When Bi4 Sc5 Sn1 (I4/m, No. 87) is calculated with MACE-MPA-0 (machine-learned potential), the formation energy per atom is -0.6 eV per atom.